First-principles data

Task: estimate the RPA@PBEsol result for ordered MnAl0.5In0.5 (space group No. 123) (remark: doubtful: it includes the strain energy of another functional's geometry).
Answer: energy of mixing from MnAl and MnIn in the P4/mmm structure 80.87 meV/atom